DFT results

* monoclinic TaLi₃O₄ (space group #13): DFT-r2SCAN compression modulus 101 GPa